formula  space group  case  method  remark  γ<sub>surf</sub> [J m⁻²]
Hf2ZrIrAu2Al3  Amm2  (010) surface, 5.8 Å film  WC  doubtful: it includes the strain energy of another functional's geometry  2.16
TiWCr<sub>2</sub>N<sub>2</sub> (1 1 0) surface  P4mm  film 6.2 angstroms in thickness  HSE06 hybrid DFT  doubtful: it includes the strain energy of another functional's geometry  2.30
La2Mo2C3  C2/m  (010) surface, 3.4 Å film  r2SCAN meta-GGA  -  1.51
K<sub>2</sub>Li<sub>2</sub>SnTe<sub>4</sub> (1 1 0) surface  Fmm2  film 4.3 angstroms in thickness  r2SCAN meta-GGA  doubtful: it includes the strain energy of another functional's geometry  0.24
Sc<sub>2</sub>S<sub>2</sub>Te (0 1 0) surface  Immm  film 12.6 angstroms in thickness  r2SCAN meta-GGA  -  0.42
Fe<sub>7</sub>Pt<sub>6</sub> (10-11) surface  R-3m  film 8.1 angstroms in thickness  MEAM (force field)  -  2.44
FeRh<sub>2</sub>Co (1 0 0) surface  I-4m2  film 7.3 angstroms in thickness  MACE-MPA-0 (machine-learned potential)  -  2.28
Hf5ZrRu6  Cmmm  (010) surface, 20.5 Å film  HSE06 hybrid DFT  doubtful: it includes the strain energy of another functional's geometry  2.63